First-principles data

r²SCAN run on MgVPd2 (P4/mmm) finished: V-3d N(EF) per eV per V atom = 1.19, Pd-4d N(EF) per eV per Pd atom = 0.18
r²SCAN run on trigonal HfNb₃Zn₈ (P3m1) finished: Hf-5d N(EF) per eV per Hf atom = 1.20, Nb-4d N(EF) per eV per Nb atom = 1.08, Zn-3d N(EF) per eV per Zn atom = 0.016
r²SCAN run on tetragonal La₂Pt₄Sb₃As (P4̄m2) finished: As-4p N(EF) per eV per As atom = 0.22
r²SCAN run on orthorhombic Mn₂Rh (Cmcm) finished: Mn-3d N(EF) per eV per Mn atom = 0.30, Rh-4d N(EF) per eV per Rh atom = 0.41
r²SCAN run on tetragonal V₂Ni₉Pt (P4/mmm) finished: V-3d N(EF) per eV per V atom = 0.60, Ni-3d N(EF) per eV per Ni atom = 0.36, Pt-5d N(EF) per eV per Pt atom = 0.63
r²SCAN run on rhombohedral ScTi₂Zn₉ (R3̄m) finished: Sc-3d N(EF) per eV per Sc atom = 0.72, Ti-3d N(EF) per eV per Ti atom = 0.83, Zn-3d N(EF) per eV per Zn atom = 0.008
r²SCAN run on tetragonal Sc₂PtZn (P4/mmm) finished: Sc-3d N(EF) per eV per Sc atom = 0.73, Pt-5d N(EF) per eV per Pt atom = 0.18, Zn-3d N(EF) per eV per Zn atom = 0.017
r²SCAN run on orthorhombic BaCuAmS₃ (Cmcm) finished: Ba-5d N(EF) per eV per Ba atom = 0.051, Cu-3d N(EF) per eV per Cu atom = 0.093, Am-6d N(EF) per eV per Am atom = 0.057, Am-5f N(EF) per eV per Am atom = 1.83, S-3p N(EF) per eV per S atom = 0.17
r²SCAN run on rhombohedral CaMg₂Au₂In₂ (R3̄m) finished: Ca-3d N(EF) per eV per Ca atom = 0.42, Au-5d N(EF) per eV per Au atom = 0.066, In-5s N(EF) per eV per In atom = 0.038, In-5p N(EF) per eV per In atom = 0.56
r2SCAN+U run on cubic Sr₄CrTa₃O₁₂ (Im3̄m) finished: Sr-4d N(EF) per eV per Sr atom = 0.038, Cr-3d N(EF) per eV per Cr atom = 0.14, Ta-5d N(EF) per eV per Ta atom = 0.85, O-2p N(EF) per eV per O atom = 0.050
r²SCAN run on LaYPdCu (F-43m) finished: La-5d N(EF) per eV per La atom = 0.83, La-4f N(EF) per eV per La atom = 0.12, Y-4d N(EF) per eV per Y atom = 0.94, Pd-4d N(EF) per eV per Pd atom = 0.21, Cu-3d N(EF) per eV per Cu atom = 0.11
r²SCAN run on Mg3Ag4Ga (Immm) finished: Ag-4d N(EF) per eV per Ag atom = 0.030, Ga-4s N(EF) per eV per Ga atom = 0.073, Ga-4p N(EF) per eV per Ga atom = 0.65